First-principles data

Within r2SCAN+rVV10, a freestanding (100)-oriented Hf₀.₅Zr₀.₅O₂ thin film 4 cation layers thick, cut from the ferroelectric orthorhombic Pca2_1 phase (polarization along the c axis, alternating Hf/Zr layers, bare surfaces) (remark: not checked against measurements; it may have no barrier to the lower form; only metastable) is found to have an average nearest-neighbour bond length in cation plane 1 starting from the polarisation's positive face of 2.044 angstrom, an average nearest-neighbour bond length in cation plane 2 starting from the polarisation's positive face of 2.093 angstrom, an average nearest-neighbour bond length in cation plane 3 starting from the polarisation's positive face of 2.093 angstrom and an average nearest-neighbour bond length in cation plane 4 starting from the polarisation's positive face of 2.042 angstrom.
Within r2SCAN+rVV10, an unsupported 6-cation-layer HfO₂ (010) slab cleaved from the monoclinic P21/c phase (per face and per 26 Å² cell: 1 O exchanged, each for 2 F) (remark: not checked against measurements) is found to have a ⟨d_bond⟩ in cation layer 1 from the surface (both faces averaged) of 2.084 angstrom, a ⟨d_bond⟩ in cation layer 2 from the surface (both faces averaged) of 2.122 angstrom and a ⟨d_bond⟩ in cation layer 3 from the surface (both faces averaged) of 2.125 angstrom.